Simulation summary

## atomic Cl adsorbed on Si(111), with one Cl on each top Si atom, coverage 0.87 per nm²
RPBE-D3//r²SCAN+rVV10 results
remark: not checked against measurements; a bond of the surface opens
adsorption energy, defined as E(adsorbate/surface) − E(surface) − E(free adsorbate): -0.07 eV
adsorption energy referenced to half a gas-phase Cl₂ molecule: 1.23 eV

## surface reaction W(CO)₆* + O* ⟶ W(CO)₅* + CO₂* on the W(110) slab
harmonic transition-state theory on optB88-vdW//rev-vdW-DF2 results
remark: the same calculation in rev-vdW-DF2 missed its lab check on barriers; DFT didn't follow the whole path
log10 of the reverse rate constant in s⁻¹ at 300 °C, per site at unit coverages: -18.1